Computed values

ωB97X-D3(BJ) run on gas-phase reaction HfI4 + cyclo[NHSiH2NHSiH2] → Hf(cyclo[NSiH2NHSiH2])I3 + HI, second reactant: a molecular model of a silazane ring of two Si; surface modeled: silicon nitride (remark: a structure keeps a stray imaginary mode) finished: second reactant's reacting H–N bond length = 1.00 Å, MBO(H–N) for the reacting bond in the second reactant = 0.96
ωB97X-D3(BJ) run on pre-reaction complex of the gas-phase reaction C6H5NH2 + Si(OCH3)(OSiH3)3 → Si(OH)(OSiH3)3 + C6H5NHCH3, singlet; second reactant: a molecular model of a methoxy group; surface modeled: silica finished: H-N internuclear distance for the bond broken in going from reactants to products = 1.01 Å, MBO(H–N) for the bond broken during the reaction = 0.97, C-O internuclear distance for the bond broken in going from reactants to products = 1.42 Å, MBO(C–O) for the bond broken during the reaction = 0.87, H-O internuclear distance for the bond formed in going from reactants to products = 2.16 Å, bond order (Mayer) of the H–O bond formed on going from reactants to products = 0.00